With DFT-LDA, we obtain for PbSnS2 [R-3m, no. 166] a calculated gap between filled and empty levels of 0.173 eV.
Calculations on an indium dopant on a molybdenum site (In(Mo)) in MgMoF6 [P-31c, no. 163] (substituted fraction x = 1/6) with optPBE-vdW yield a net spin moment of the cell of 9 μB and a largest spin moment on one atom of 1.574 μB.
Calculations on the V2CS(11-20) surface [R-3m, no. 166] (9.1 Å thick film) with HISS yield a calculated band gap of 0.00 eV.
Calculations on W substituting for Mo (8-fold site) in a sheet of MoSTe (1 in 12) with GGA-PBEsol yield an ionization potential of 5.17 eV.
Calculations on the BeAg2SnSe4(100) surface [I-4, no. 82] (8.8 Å thick film) with GGA-PBEsol yield an electron affinity of 4.05 eV.
With HSE, we obtain for the (11-20) surface of MgTlO6I [P312] (10.4 Å film) an electron affinity of 6.72 eV.
With PBEsol+DMFT, we obtain for a sheet of MnNiS4 [C2/m] (1 layer) a largest lasting moment of a d shell in the paramagnet of 2.856 μB and a largest instantaneous moment of a d shell of 3.140 μB.
With HLE17, we obtain for AgBS2 [I-42d, no. 122] a mean electron mass of 0.46 electron masses.
With HISS+SOC, we obtain for the InGa2P3(100) surface [C2, no. 5] (11.8 Å thick film) (remark: doubtful: it includes the strain energy of another functional's geometry) a surface energy of 0.86 J/m².
With r²SCAN+D3(BJ)-ATM, we obtain for a neutral S vacancy in YAlO2S [P4mm] (40-atom cell) a calculated widest gap near the Fermi level of 2.135 eV and a calculated gap between filled and empty levels of 2.135 eV.
With HSE12s, we obtain for the (110) surface of V5W4Cr [P4/mmm] (4.3 Å film) a work function of 4.76 eV.
With vdW-DF3-opt2, we obtain for a slab model of the (100) surface of HfPd2Cu (~8 Å thick ({110} of the parent tetragonal lattice), outermost Cu replaced by Au) a density of states within about 0.2 eV of the Fermi level of 0.757 states/eV per atom.